We ran HSE06 on LiLaO2 (space group R-3m, rhombohedral) and found that its computed band gap is 5.4 eV. When Lu4Pd5In (space group P4/mmm, tetragonal) is calculated with SevenNet-l3i5 (machine-learned potential), the elastic constant C44 is 19.31 GPa, the Poisson's ratio (Hill average) is 0.406, the longitudinal speed of sound in a polycrystal is 3.400 km/s, the transverse speed of sound in a polycrystal is 1.352 km/s and the elastic Debye temperature is 168.1 K. When TaVCo2 (space group P21/m) (at 12 GPa) is calculated with r2SCAN, the density of states within about 0.2 eV of the Fermi level is 0.787 states/eV per atom. We ran r²SCAN+D3(BJ) on ZrSn2Te6 (space group P-3m1) and found that its formation energy is -0.4 eV/atom. When NbIrCoCu (space group F-43m, cubic) is calculated with MS-PBEl, the formation energy is -0.2 eV/atom. When Ni12AlSb3 (space group P4/mmm, tetragonal) (same cell size and shape as Ni12AlAs3) is calculated with SevenNet-0 (machine-learned potential), the elastic constant C44 is 91.22 GPa, the Poisson's ratio (Hill average) is 0.379, the longitudinal speed of sound in a polycrystal is 6.222 km/s, the transverse speed of sound in a polycrystal is 2.744 km/s and the elastic Debye temperature is 409.8 K. We ran LDA on GeSi4 (space group I4_1/amd, tetragonal) and found that its volume is 20 Å³/atom. When BaNiSnGe2 (space group I4mm) is calculated with PBEsol+SOC, the density of states within about 0.2 eV of the Fermi level is 0.381 states/eV per atom.